First-principles data

According to ωB97M-V/SMD//B3LYP-D4, the first transition state in the aqueous cleavage of the In-O bond of In(OH)2(H2O)-OIn(OH)2(H2O) (a cluster model of In2O3) by NH2OH (by its O) (3 further explicit waters, etchant at 1 mol/L, a path on which the metal first binds the new group; at this point: In-N forms) has a In-O Wiberg bond order (bond to the leaving group) of 0.37, an intrinsic atomic orbital charge on the central In of 1.56 e, an intrinsic atomic orbital charge on the leaving O of -0.90 e and a In-N Wiberg bond order (forming bond) of 0.10.